Simulation summary

An In atom (with a share of the trapped electrons; neighbours O at 2.10, 2.20, 2.36 and 2.37 Å; nearest metal Ga at 2.64 Å; 2.53 Å from the defect) at interstitial H (charge -1; as a hydroxyl; nearest metals Zn at 2.4 Å, Zn at 2.4 Å, In at 2.5 Å, Ga at 2.6 Å and In at 2.6 Å) in a-InGaZnO4 obtained at a quenching rate of 270 K ps⁻¹ was studied in HSE06 ΔSCF on r²SCAN geometries (remark: not checked against measurements; a learned potential made the glass; metals trap two of the electrons, and in HSE06 such forms are almost never as stable as charge +1; without the cell's charged background, about 0.2 eV higher per unit of positive charge), where its In 3d XPS binding energy shift vs. the mean over In atoms in the defect-free film equals -0.25 eV.